Computed values

compound & space group & functional & D(E) averaged from about 0.2 eV below to about 0.2 eV above E_F [states/eV per atom] \\
\hline
Ti₃Co₂PdSi₃ & Cm, no. 8 & r²SCAN & 0.635 \\